Hf₂NbN₂ (R3m), on the lattice of Hf2ZrN2 | DFT (PBE) (remark: doubtful: the average over energy may be far from the value at the Fermi level itself, and can even change the other way) | DOS within ~0.2 eV of EF 0.396 states/eV per atom
TiWCP (P6̄m2), +1% uniaxial strain along [0001] | DFT (PBEsol) | DOS within ~0.2 eV of EF 0.409 states/eV per atom | strain-induced change in total energy 0.961 meV atom⁻¹ | axial stress under uniaxial loading (tensile positive) 2.563 GPa